Calculated properties

PET-OMat-S (machine-learned potential) run on Hf4CN3 [R-3m], neutral N vacancy (site 2 of 2), 32-atom cell, from the pure elements finished: E_form = 3.62 eV
HSE06@PBE run on Mg3ZnCd2Te6 [Cm] finished: computed bandgap = 2.09 eV
DFT-LDA run on In4Te2SeS [Pm], sheet, 2 layers finished: E_vac − E_CBM = 4.74 eV
optB86b-vdW run on (1 1 0) CsCl-type ScCu surface, 18.5-Å-thick slab (remark: doubtful: it includes the strain energy of another functional's geometry) finished: surface energy σ = 1.49 J m-2
DFT-LDA run on Sn3CuO4 [P4mm, tetragonal] (remark: doubtful) finished: DOS within ~0.4 eV of EF = 0.208 states/eV per atom
DFT (PBEsol) run on InGaAlP3 [P3m1, trigonal] (remark: without LO-TO splitting) finished: highest phonon wavenumber at q = 0 (without LO–TO splitting) = 435 cm^-1
DFT (r2SCAN) run on (0 1 0) TiTaW2 surface [Cmm2, orthorhombic], 6.8-Å-thick slab finished: DOS within ~0.2 eV of EF = 1.169 states/eV per atom
PBE+D3(BJ) run on Nb3MoS3Se2Te3 [Pm, monoclinic] finished: heat of formation = -0.76 eV per atom
rVV10 run on SiGe7 [R3, rhombohedral] (remark: doubtful: it includes the strain energy of another functional's geometry) finished: heat of formation = 0.16 eV per atom
hybrid DFT (HSE06) run on Al2InGaSe4, two-dimensional crystal (remark: doubtful) finished: valence band maximum below the vacuum level = 6.44 eV
DFT (r2SCAN) run on PbFe2S3 [Cmcm, orthorhombic] finished: DOS within ~0.4 eV of EF = 0.626 states/eV per atom, spin polarisation in the vicinity of the Fermi level = -29.31 %, max. atomic spin moment ms = 2.155 μB
DFT (PBE) run on B2NP [P3m1], (11-20) surface, 7.2 Å film finished: mean NN distance = 1.630 angstrom, vertical distance between the film's topmost and bottommost nuclei = 6.548 angstrom, minimum atomic pair distance r_min = 1.445 angstrom